[DFT-r2SCAN] Hf6MnSb2 (space group P-62m): magnetic moment = 0.00 μB per atom
[DFT-r2SCAN] MnIr₄AlB₂ (space group R3̄m, no. 166): shear modulus G = 139 GPa, Young's modulus = 354 GPa
[the RPA on formation and cohesion (on r²SCAN's orbitals)] Sr₂ScO₃ (space group I4mm, no. 107): cohesive energy E_coh from ACFDT-RPA = 5.44 eV atom⁻¹, ΔEf^RPA = -3.05 eV atom⁻¹
[r²SCAN+U+rVV10] FeNbO₂F₄ (space group P3m1, no. 156): magnetic moment = 0.00 μB per atom
[r²SCAN+rVV10] AuTaWTe₅ (space group P2/m, no. 10): theoretical band gap = 0.00 eV
[DFT-r2SCAN] InTaO (space group P2₁/m, no. 11): theoretical band gap = 0.00 eV
[r²SCAN+U+rVV10] BaFe₂O₃(OH)₂·9H₂O (space group P1̄, no. 2): cell volume per atom = 8.6 Å^3/atom
[r²SCAN+rVV10] Ni₂GaAlS₅ (space group C2/m, no. 12): magnetic moment = 0.00 μB per atom
[DFT-r2SCAN] SrMg(CO3)2 (space group R-3): cell volume per atom = 11.5 Å^3/atom
[DFT-r2SCAN] Ga3Al2N5 (space group P3m1): magnetic moment = 0.00 μB per atom
[DFT-r2SCAN] RhIn₃ (space group P4₂/mnm, no. 136): magnetic moment = 0.00 μB per atom
[r²SCAN+rVV10] SrCaCl4F16 (space group P422): mass density = 2.75 g/cm^3, energy relative to the most stable decomposition products = 42 meV/atom, cohesive energy = 2.73 eV atom⁻¹
[r²SCAN+rVV10] Mn(SCN)₂(112̄) surface (space group C2/m, no. 12): surface energy γ = 0.23 J m⁻²
[DFT-r2SCAN] La2PtO5 (space group P21): mass density = 8.51 g/cm^3, energy relative to the most stable decomposition products = 15 meV/atom, cohesive energy = 6.07 eV atom⁻¹
[DFT-r2SCAN] Mn2HgCd (space group P4/mmm): energy relative to the most stable decomposition products = 40 meV/atom, total density of states (TDOS) at EF = 0.30 per eV per atom
[r²SCAN+rVV10] In₂SiSe₅ (space group P1̄, no. 2): cell volume per atom = 28.0 Å^3/atom